First-principles data

We ran DFT-r2SCAN on Hf4NiGe (I422) and found that its average Bader charge of Hf is 0.80 e, its average Bader charge of Ni is -1.46 e and its average Bader charge of Ge is -1.74 e.

When Ag3BiF7 (Cm) is calculated with DFT-r2SCAN, the average Bader charge of Ag is 0.97 e, the average Bader charge of Bi is 2.23 e and the average Bader charge of F is -0.73 e.

When ClGdO4Se (C2/m, monoclinic) is calculated with DFT-r2SCAN, the average Bader charge of Gd is 2.27 e, the average Bader charge of Se is 3.06 e, the average Bader charge of Cl is -0.71 e and the average Bader charge of O is -1.16 e.

We ran r2SCAN+rVV10 on C8H7Br2NO (P21/c) and found that its average Bader charge of C is 0.17 e, its average Bader charge of H is 0.19 e, its average Bader charge of O is -1.21 e, its average Bader charge of N is -1.32 e and its average Bader charge of Br is -0.08 e.

When La2Ni2Sc (P4/mbm, tetragonal) is calculated with DFT-r2SCAN, the average Bader charge of La is 0.99 e, the average Bader charge of Sc is 0.77 e and the average Bader charge of Ni is -1.38 e.

When Bi6MoO12 (R-3, rhombohedral) is calculated with DFT-r2SCAN, the average Bader charge of Bi is 1.96 e, the average Bader charge of Mo is 2.86 e and the average Bader charge of O is -1.22 e.

When MgWRh6 (P4/mmm) is calculated with DFT-r2SCAN, the average Bader charge of Mg is 1.61 e, the average Bader charge of W is 1.16 e and the average Bader charge of Rh is -0.46 e.

We ran DFT-r2SCAN on ordered TiGe0.25Si1.75 (P-1, triclinic) and found that its average Bader charge of Ti is 1.26 e, its average Bader charge of Ge is -0.85 e and its average Bader charge of Si is -0.60 e.

When PdCu2Ga3 (Pmc21) is calculated with DFT-r2SCAN, the average Bader charge of Pd is -0.62 e, the average Bader charge of Cu is -0.17 e and the average Bader charge of Ga is 0.32 e.

When Ca2NiPd3Sn4 (P-4m2) is calculated with DFT-r2SCAN, the average Bader charge of Ca is 1.45 e, the average Bader charge of Ni is -0.42 e, the average Bader charge of Pd is -0.98 e and the average Bader charge of Sn is 0.11 e.

When Tl3NiMn2Cl9 (P-3m1) is calculated with r2SCAN+U, the average Bader charge of Tl is 0.81 e, the average Bader charge of Ni is 1.19 e, the average Bader charge of Mn is 1.48 e and the average Bader charge of Cl is -0.73 e.

When Pd3Rb2S4 (Fddd, orthorhombic) is calculated with DFT-r2SCAN, the average Bader charge of Rb is 0.83 e, the average Bader charge of Pd is 0.27 e and the average Bader charge of S is -0.62 e.

When IrLa2Ni3 (R-3m, rhombohedral) is calculated with DFT-r2SCAN, the average Bader charge of La is 1.23 e, the average Bader charge of Ni is -0.41 e and the average Bader charge of Ir is -1.24 e.

We ran DFT-r2SCAN on Ag7AuF12 (Immm, orthorhombic) and found that its average Bader charge of Ag is 0.94 e, its average Bader charge of Au is 1.46 e and its average Bader charge of F is -0.67 e.

We ran r2SCAN+rVV10 on C15H17NO4 (P21, monoclinic) and found that its average Bader charge of C is 0.33 e, its average Bader charge of H is 0.06 e, its average Bader charge of O is -1.18 e and its average Bader charge of N is -1.11 e.

When Y5Ru19P12 (P-62m) is calculated with DFT-r2SCAN, the average Bader charge of Y is 1.76 e, the average Bader charge of Ru is -0.19 e and the average Bader charge of P is -0.43 e.